Calculated properties

Bi2PbSnO6 in R3, rhombohedral; r2SCAN meta-GGA; volume 15.7 A^3/atom
In2B2PSb3 in P-4m2, tetragonal; DFT (PBEsol); volume 23.1 A^3/atom